Calculated properties

Compound, Symmetry, Case, Functional, Electronic density of states near the Fermi level (within about 0.4 eV) [states/eV per atom]
orthorhombic SnGa3Zn4La2, #21, "Sr substituting for La, on 1 of 6 sublattice sites", PBEsol, 0.298
hexagonal BiIn2Ni6Sb, #187, -, r2SCAN, 0.573